DFT results

Calculations on Y6Ge3S14 (#143) with HSE06 + spin-orbit coupling yield a undoped carriers of each sign (900 K) of 2.7e+15 per cm³.
With r2SCAN + spin-orbit coupling, we obtain for GeNb2O6 (#9) a undoped carriers of each sign (900 K) of 2.1e+15 per cm³.
Calculations on In4Se3S (P63mc) with HSE06 + spin-orbit coupling yield a undoped carriers of each sign (600 K) of 7.7e+13 per cm³.
With HSE06 + spin-orbit coupling, we obtain for ZnGeAsP (#160) a undoped carriers of each sign (300 K) of 2e+18 per cm³.
With HSE06 + spin-orbit coupling, we obtain for Cd4OS3 (#31) a undoped carriers of each sign (900 K) of 7.1e+14 per cm³.
With HSE06 + spin-orbit coupling, we obtain for Bi3AsS6 (Cmc21) a undoped carriers of each sign (600 K) of 7.2e+14 per cm³.
With HSE06 + spin-orbit coupling, we obtain for Ba3Te2Se (P-3m1) a undoped carriers of each sign (900 K) of 2e+14 per cm³.
With HSE06 + spin-orbit coupling, we obtain for BaCdSbF (#129) a undoped carriers of each sign (300 K) of 3.4e+13 per cm³.